Calculated properties

Formula	Space group	Functional	Volume per atom [Å³ per atom]
AgCu2PSe4	I-42m, no. 121	r2SCAN meta-GGA	22